compound & symmetry & case & theory & density of states within about 0.2 eV of the Fermi level [states/eV per atom] \\
\hline
RhPt5Pd4 & P4/mmm & - & DFT-PBEsol & 1.814 \\
Rh$_{5}$Pt(110) & P4/mmm & 5.7 Å thick & vdW-DF-cx & 1.615 \\
HfZrSbAs(11$\bar{2}$0) & P$\bar{6}$m2 & 9.7 Å thick & DFT-PBEsol & 0.530 \\
TiPt$_{8}$ & - & (100) film, t ≈ 8 Å, outermost Pt atoms replaced with Pd & DFT-r2SCAN & 0.987 \\